Q: What does PBEsol give for F<sub>5</sub>LiV [C2/c] (no spin) (remark: doubtful)?
A: The atomic volume is 12.6 Å3/atom.

Q: What does MACE-MPA-0+D3(BJ) (machine-learned potential) give for SSeZr [P3m1]?
A: The atomic volume is 23.4 Å3/atom.